{"formula": "(11-20)-oriented HfSiC2 surface", "sg": "P63mc", "case": "film thickness 5.0 Å", "xc": "PBEsol", "surface energy [J/m2]": 1.95}
{"formula": "(100)-oriented NiCoSi2 surface", "sg": "P21", "case": "film thickness 8.8 Å", "xc": "PBE", "surface energy [J/m2]": 1.95}